Calculated properties

amorphous SiO2 with 4.1 OH per nm², reaction [C2H3O2]* + Zr(NMe2)4 → NMe2* + [C2H3O2]Zr(NMe2)3 (Zr(NMe2)4 = tetrakis(dimethylamido)zirconium) at a full inhibitor layer of acetic acid (bound by AcOH + OH* → C2H3O2* + H2O; 3.4 per nm²), less one molecule per cell,, 1.45 nm² cell / r2SCAN+rVV10 (remark: an unconfirmed saddle; one patch of a glass that a learned potential made; the slab has a lower form) / Bader partial charge on the reacting Si atom in the transition-state structure 3.27 e / Bader partial charge on the reacting O atom in the transition-state structure -1.33 e / Bader partial charge on the reacting Zr atom in the transition-state structure 2.43 e / Bader partial charge on the reacting N atom in the transition-state structure -1.52 e